First-principles data

Compound & System & Theory & Remark & Result \\
\hline
bare wurtzite ZnO(10-10) & ordered monolayer of the thiol C6HF5S (R-SH → RS* + H*, R = pentafluorophenyl, H* on a surface anion), 3.98 molecules per nm², 2 per cell & rev-vdW-DF2 & - & mean number of surface anchoring bonds 1.5 per molecule; mean d(S_mol–Zn_surf) 2.37 angstrom \\
bare Ga$_{2}$O$_{3}$(010) in its β phase & ordered monolayer of C6H6O (R-OH → RO* + H*, R = phenyl, H* on a surface anion), 2.91 molecules per square nanometre, with 2 in the computational cell & rev-vdW-DF2 & - & mean number of surface anchoring bonds 1.5 per molecule; mean d(O_mol–Ga_surf) 1.90 angstrom; C(molecule)–Ga(surface) bond length 2.19 angstrom \\
bare W(110) surface & ordered monolayer of the phosphonic acid C7H9O3P (R-PO(OH)2 → RPO3H* + ½ H2, R = benzyl), 3.54 molecules per square nanometre, with 1 in the computational cell & rev-vdW-DF2 & - & mean number of surface anchoring bonds 3 per molecule; mean d(O_mol–W_surf) 2.27 angstrom \\
hydroxylated rutile SnO2(110), with 4.7 terminal OH and 4.7 bridging OH per nm² & ordered monolayer of the silanetriol C6H8O3Si (O-H* + R-Si(OH)3 → O-Si(OH)2R* + H2O, R = phenyl), 4.66 molecules per square nanometre, with 2 in the computational cell & rev-vdW-DF2 & sensitive to the slab's thickness; the silanes aren't cross-linked; includes a rearrangement of the surface & mean number of surface anchoring bonds 1 per molecule; mean d(Si_mol–O_surf) 1.70 angstrom \\
bare MgO(100) & ordered monolayer of C6H6O (R-OH → RO* + H*, R = phenyl, H* on a surface anion), 3.25 molecules per nm², 2 per cell & rev-vdW-DF2 & protons moved, so the layer isn't quite the equation's product & mean number of surface anchoring bonds 1 per molecule; mean d(O_mol–Mg_surf) 2.17 angstrom \\
bare Ir(111) & ordered monolayer of the carboxylic acid C8H8O2 (R-COOH → RCOO* + ½ H2, R = benzyl), 4.49 molecules per nm², 2 per cell & rev-vdW-DF2 & - & mean number of surface anchoring bonds 2 per molecule; mean d(O_mol–Ir_surf) 2.11 angstrom \\
bare m-ZrO$_{2}$($\bar{1}$11) surface & ordered monolayer of C6H6O (R-OH → RO* + H*, R = phenyl, H* on a surface anion), 2.25 molecules per square nanometre, with 1 in the computational cell & rev-vdW-DF2 & - & mean number of surface anchoring bonds 2 per molecule; O(molecule)–Zr(surface) bond length 2.09 angstrom; C(molecule)–Zr(surface) bond length 2.83 angstrom \\
clean RuAl(110) surface & ordered monolayer of C6H6O (R-OH → RO* + ½ H2, R = phenyl), 3.19 molecules per square nanometre, with 2 in the computational cell & rev-vdW-DF2 & r2SCAN+rVV10's magnetism here may be an artefact; a ring has leant over, and binds through its carbons & mean number of surface anchoring bonds 5 per molecule; mean d(O_mol–Al_surf) 2.03 angstrom; mean d(O_mol–Ru_surf) 2.34 angstrom; mean d(C_mol–Ru_surf) 2.29 angstrom; C(molecule)–Al(surface) bond length 2.25 angstrom \\
bare hexagonal La2O3(0001) & ordered monolayer of C6H6O (R-OH → RO* + H*, R = phenyl, H* on a surface anion), 2.99 molecules per nm², 2 per cell & rev-vdW-DF2 & includes a rearrangement of the surface & mean number of surface anchoring bonds 5 per molecule; mean d(O_mol–La_surf) 2.71 angstrom; mean d(C_mol–La_surf) 3.21 angstrom \\
bare Nb(110) surface & ordered monolayer of the phosphonic acid C6H7O3P (R-PO(OH)2 → RPO3H* + ½ H2, R = phenyl), 4.34 molecules per square nanometre, with 2 in the computational cell & rev-vdW-DF2 & - & mean number of surface anchoring bonds 3 per molecule; mean d(O_mol–Nb_surf) 2.27 angstrom \\
clean AlN(10$\bar{1}$0) surface & ordered monolayer of the phosphonic acid C12H11O3P (R-PO(OH)2 → RPO3H* + H*, R = biphenyl-4-yl, H* on a surface anion), 4.32 molecules per square nanometre, with 2 in the computational cell & rev-vdW-DF2 & protons moved, so the layer isn't quite the equation's product; the molecules pull a cation off the surface, and may etch it & mean number of surface anchoring bonds 3 per molecule; mean d(O_mol–Al_surf) 1.83 angstrom \\
bare Al(111) surface & ordered monolayer of the thiol C7H8S (R-SH → RS* + ½ H2, R = benzyl), 4.84 molecules per square nanometre, with 2 in the computational cell & rev-vdW-DF2 & - & mean number of surface anchoring bonds 2 per molecule; mean d(S_mol–Al_surf) 2.46 angstrom \\
bare Ta(110) surface & ordered monolayer of the phosphonic acid C12H11O3P (R-PO(OH)2 → RPO3H* + ½ H2, R = biphenyl-4-yl), 3.72 molecules per square nanometre, with 2 in the computational cell & rev-vdW-DF2 & - & mean number of surface anchoring bonds 2.5 per molecule; mean d(O_mol–Ta_surf) 2.19 angstrom \\